Within DFT-PBE, SrZnSeTe (R3m) is found to have a calculated band gap of 1.01 eV.

Cu2MgSnS4 (P-3m1) was studied in AM05, where its calculated band gap equals 0.00 eV. Experimentally, Cu2MgSnS4 (I-42m) has a band gap of 1.6 eV.

Re3CuZn4 (Im-3m) was studied in DFT-PBEsol, where its calculated band gap equals 0.00 eV.

A sheet of SnSSe (in-plane uniaxial ε = +0.75%, ⊥ shortest lattice translation) was studied in PBEsol+D3(BJ), where its calculated band gap equals 0.87 eV.

Within HSE06@PBE, Sn2GeSiO8 (C2) is found to have a calculated band gap of 4.42 eV.

Within DFT-r2SCAN, CaHfSb2S2 (P4mm) is found to have a calculated band gap of 0.00 eV.

Within DFT (LDA), Ni3Bi4 (C2/m) is found to have a calculated band gap of 0.00 eV.

A sheet of In4TeSe2S was studied in PBE+D3(BJ), where its calculated band gap equals 1.43 eV.